DFT results

gaseous SnHBr, name: bromohydridotin | B2GP-PLYP-D3(BJ)//ωB97X-D3(BJ) (remark: not checked against measurements) | IP_vert: 9.10 eV | adiabatic ionization energy: 8.92 eV | electron affinity at the fixed neutral geometry: 1.28 eV | electron affinity E(optimized neutral) − E(optimized anion): 1.44 eV | anion vertical detachment energy: 1.51 eV
gas-phase dissociative electron attachment e⁻ + MgCl(NHMe) → MgCl⁻ + NHMe | PBE0-D3(BJ)//ωB97X-D3(BJ) (remark: not checked against measurements) | thermodynamic threshold energy at 0 K: 1.40 eV
a-Ta₂O₅ slab with 4.7 surface OH per nm², reaction O-H* + MoO2Cl2 → O-MoOCl2(OH)* at a full inhibitor layer of ethanol (bound by EtOH + OH* → C2H5O* + H2O; 4.7 per nm²), less one molecule per cell,, surface cell area 1.27 nm² | rev-vdW-DF2//r²SCAN+rVV10 (remark: not checked against measurements; one patch of a glass that a learned potential made; the slab has a lower form) | E_TS − E(separated reactants): -0.34 eV | activation energy E_a referenced to the adsorbed state: 0.56 eV | TS energy on the inhibited surface relative to that on the uninhibited surface, each at its best site: 1.09 eV | energy of the adsorbed products relative to the separated reactants: -0.51 eV
alpha-quartz silica [P3₂21, trigonal], nearest-neighbor Ga_Si–N_O pair, charge -1, spin 1/2, about C1 symmetry, nucleus: Si with 3 O at 1.62 to 1.63 Å and 1 N at 1.69 Å, 1.69 Å from the atom with the most spin | DD-PBE0 on HSE06 geometries (remark: the isotropic part lacks core polarization) | isotropic HFCC of ²⁹Si: 46.8 MHz | b(²⁹Si) (A∥ = a + 2b): 1.34 MHz
amorphous InGaO_x (In/Ga = 1/5), Ga atom (bonded to 5 O; 2.47 Å from the defect) at interstitial H (charge -1; as H on metal; nearest metals Ga at 1.7 Å, In at 2.3 Å, Ga at 2.5 Å, In at 2.8 Å and In at 3.1 Å) | HSE06 on r²SCAN geometries (remark: such values missed their lab check; a learned potential made the glass; usually not the lowest form at this charge) | nuclear quadrupole coupling constant C_Q of ⁷¹Ga: -14.0 MHz
gas-phase reaction Hf(NCO)4 → Hf(NCO)3 + NCO | PBE0-D3(BJ) | r(Hf-N), leaving ligand, reactant geometry: 2.006 Å | total Wiberg-Mayer bond order to the leaving ligand: 0.88 | reciprocal of the compliance constant of the bond that breaks: 334 N/m | q_Bader(leaving ligand) in the reactant: -0.66 e | electronic dissociation energy to frozen fragments: 554 kJ/mol
reduced-density amorphous InGaZnO₄ (ρ = 4.75 g cm⁻³), O atom (of a hydroxyl; neighbours In at 2.24 Å (which has 6 O), In at 2.25 Å (6 O), In at 2.25 Å (5 O); H at 0.977 Å; 0.98 Å from the defect) at interstitial H (charge +1; as a hydroxyl; nearest metals In at 2.8 Å, In at 2.8 Å, Ga at 2.8 Å, In at 2.9 Å and Ga at 2.9 Å) | r2SCAN (remark: such values missed their lab check; a learned potential made the glass) | C_Q(¹⁷O): -5.43 MHz | asymmetry η_Q of the quadrupole coupling tensor: 0.37
amorphous Al2O3 with 7.2 OH per nm², reaction O-H* + AlMe2(OiPr) → O-AlMe(OiPr)* + CH4 (AlMe2(OiPr) = isopropoxodimethylaluminium) at a full inhibitor layer of bis(dimethylamino)dimethylsilane (bound by SiMe2(NMe2)2 + H* → SiC4H12N* + C2H7N; 1.8 per nm²), 1.11 nm² cell, gas at 10 Pa | transition-state theory on HSE06-D3(BJ)//r²SCAN+rVV10 (remark: not checked against measurements; one patch of a glass that a learned potential made; the slab has a lower form; with estimated vibrations) | Arrhenius activation energy for reaction from the adsorbed state (250 °C): 1.02 eV | log k (base 10, k in s⁻¹) for the surface reaction from the adsorbed state at 250 °C: 3.2 | decadic logarithm of the reverse reaction rate constant, k in s⁻¹, at 250 °C: -4.6 | log10 of the fraction of impinging molecules that react at 250 °C: -0.3
single Ir adatom on Ir(111) with the in-plane lattice expanded by 3% in both directions | r²SCAN+rVV10 (remark: the program warned about an electronic state) | d(ad–Ir), shortest, most stable site: 2.39 Å | perpendicular height over the clean surface's highest atom, in the most favorable site: 1.50 Å | Bader charge at the preferred adsorption site: -0.06 e | absolute Hirshfeld spin moment of the adatom at its most stable site: 0.32 Bohr magnetons
single gas-phase pair of neutral Tc and Os atoms, lowest state found, E(AB) − E(A) − E(B) | scalar-relativistic MP2 (remark: not checked against measurements; lacks spin-orbit coupling, which matters here; far from CCSD(T), as second order isn't enough) | interatomic potential energy U(r) at r = 1.5 Å: 10.49 eV | interatomic potential energy U(r) at r = 1.6 Å: 2.652 eV
gas-phase dissociative ionization e⁻ + Cu(NMe2)2 → Cu(NMe2) + NMe2⁺ + 2 e⁻ | r²SCAN-D4//ωB97X-D3(BJ) (remark: not checked against measurements; a ground state's spin is unsure; the ion is taken intact, though it has a lower isomer) | thermodynamic threshold energy at 0 K: 11.62 eV
clean Si(111)-2×2 with adatoms, band of the Si-Si stretch of SiH2 bonded to Cl and Si (mixed with the motion of the slab's own bonds; one mode per cell) at the reacting site after the step SiH2Cl2(g) → SiH2Cl* + Cl* (at an adatom and the nearest rest atom (bare Si and bare Si)), 1.5 nm² surface cell | r²SCAN+rVV10 (remark: the product may have lower forms) | bond length averaged over the stretching bonds: 2.346 Å | Cartesian harmonic force constant k coupling the two atoms along their bond: 8.9 eV/Å² | contribution of the assigned motion to the band: 62 %
bare RuAl (110) substrate, surface Ru atom (bonded to 6 Al and 4 Ru, and to 2 O and Ru of the adsorbate; 0.1 Å above the adsorbate-free surface's top heavy atom; one of 2 alike) beside intact adsorbed RuO4, surface coverage 1.00 nm⁻² | RPBE ΔSCF on r²SCAN+rVV10 geometries (remark: its lab check passed, but had no case like this; partly dissociated, with a bond stretched by over 18%; at best metastable, as a reacted form is lower) | XPS chemical shift of Ru 3d5/2 from the substrate component: 0.75 eV
homogeneous gas reaction in which MoOCl₄ and BH₃ swap ligands to yield MoH(O)Cl₃ and BH₂Cl | PBE0-D3(BJ) on a saddle from the learned potential OrbMol-v2 (remark: not checked against measurements; DFT didn't confirm this saddle) | TS electronic energy relative to the isolated reactants (singlet surface, step 2 of 2): -68.7 kJ/mol
gas-phase dissociation IrMe(CO)3 → IrMe(CO)2 + CO | ωB97M-V//ωB97X-D3(BJ) (remark: not checked against measurements) | bond dissociation energy D_0: 1.82 eV
borophosphosilicate glass (Si₂₈B₆P₄O₇₅, B:P:Si = 3:2:14), reaction Si-O + HF → Si-F + H-O of one molecule with one Si-O bond, one scissile bond of 1.6 Å selected for a low-lying transition state, with 4 O around the target Si and 2 Si around the leaving O, whose other bond is at 138° to it | transition-state theory on r²SCAN+rVV10 (remark: not checked against measurements; the glass is a bond-switching model; the highest of 2 saddles; no tunnelling or back reaction) | decadic logarithm of the kinetic prefactor in s⁻¹ with the zero-point vibrational term at 900 °C: 13.2
amorphous mixed oxide of indium, gallium and zinc in the atomic proportions 1:3:2, In atom (neighbours O at 2.07, 2.12, 2.14, 2.19 and 2.33 Å; nearest metal Ga at 3.00 Å; 2.27 Å from the defect) at an O vacancy (charge +1; the missing O was bonded to 2 In and 2 Zn; nearest metals In at 1.9 Å, In at 2.3 Å, Zn at 2.3 Å, Zn at 2.4 Å and Zn at 3.4 Å) | r2SCAN (remark: not checked against measurements; a learned potential made the glass; this method's Ga and In couplings were 30 to 70% too small in two measured radicals; the isotropic part lacks core polarization; this form is never the stable one in HSE06) | isotropic hyperfine constant A_iso of ¹¹⁵In: 263 MHz | ¹¹⁵In hyperfine coupling tensor principal component (smallest in magnitude): 262 MHz | principal ¹¹⁵In hyperfine coupling constant of intermediate magnitude: 263 MHz | ¹¹⁵In hyperfine interaction along the principal axis of strongest coupling: 264 MHz
Ta(CH₃NCH₂) adspecies on the Al termination of Al₃Ta(110) | r²SCAN+rVV10//rev-vdW-DF2 (remark: the same calculation in rev-vdW-DF2 missed its lab check) | ΔE_f [Ta(s), CH₄(g), NH₃(g), H₂(g) reference]: 2.99 eV
polar orthorhombic (Pca21) HfO₂, (101) growth plane, -2% biaxial strain | LDA (remark: not checked against measurements) | a-axis lattice constant: 5.182 Å | b: 4.878 Å | c-axis lattice parameter: 4.989 Å
carbon [Fd-3m, cubic], stretched along [100] with all other stress components relaxed to a constant 8 GPa hydrostatic pressure, stress and strain in excess of their hydrostatic values | r2SCAN | enthalpy change ΔH at a tensile strain of 45%: 2592.5 meV atom⁻¹
GaAs [F-43m], S on As's site at the Ga core of the Lomer edge dislocation, Burgers vector 1/2⟨110⟩, line along ⟨110⟩, glide plane (001), core structure: 5/7 ring, one defect per 16.0 Å of line | HSE06 on r²SCAN geometries (remark: the same calculation in r2SCAN missed its lab check in Si; includes the potential of a charged line, which depends on the cell; the crystal between the cell's cores is strongly sheared) | defect–dislocation interaction energy at defect charge q = +1, with attraction counted as positive: 1.10 eV
entrance-channel complex of the gas-phase MoBr₄ + SiH₄ → Mo(SiH₃)Br₃ + HBr silylation, S = 1 | ωB97X-D3(BJ) | scissile Mo–Br bond distance: 2.38 Å | Mo-Br MBO (bond broken on reaction): 1.16 | scissile H–Si bond distance: 1.51 Å | H-Si MBO (bond broken on reaction): 0.68 | d(Mo–Si) for the bond formed by the reaction: 3.16 Å | MBO(Mo–Si) for the bond formed during the reaction: 0.19
ZrO₂(-111) (monoclinic, fluorinated surface, 18.0 F/nm²), reaction Zr* + F* + H(Me2amd)(g) → Zr(Me2amd)* + HF(g) (Me2amd = N,N'-dimethylacetamidinate) at a top Zr atom (originally bonded to already come out onto the surface, 6.4 Å from its site, and has 6 F), for a reconstructed variant of the surface, lateral cell area 1.33 nm² | ωB97M-V//r²SCAN+rVV10 (remark: not checked against measurements; includes a rearrangement of the surface; the surface has many rebuilt forms, and lower ones may exist; the surface is metastable, as it has a lower form) | reaction energy of ligand uptake: -0.30 eV
CuAl [C2/m, monoclinic], anti-site disordering, long-range atomic order 0.00, ordered limit 1, random limit 0 | PBEsol (remark: the lattice partly rebuilt itself on relaxing; a cell changed shape, which a film might not allow; not fully relaxed) | D_calc: 5.49 g/cm3 | volumetric strain with respect to the ideal crystal with an equal number of sites (error bar of at least 0.5 percentage points): 0.4 %